PBEsol gives K4Pd2SO5 (space group Cm) (remark: doubtful: the cell and its end members may not have kept one structure) an energy relative to the composition-weighted average of K2PdO3 and K2PdS3 in their C2/m forms of 51.06 meV/atom.
optPBE-vdW gives K4O3Pd2S3 (space group Cm, #8) an energy relative to the composition-weighted average of K2PdO3 and K2PdS3 in their C2/m forms of 78.25 meV/atom.
optPBE-vdW predicts that K4OPd2S5 (space group Cm, #8) has an energy relative to the composition-weighted average of K2PdO3 and K2PdS3 in their C2/m forms of 30.74 meV/atom.